Ag2ReF6 (space group P-3m1)
functional: LDA
magnetic moment: 0.33 μB/atom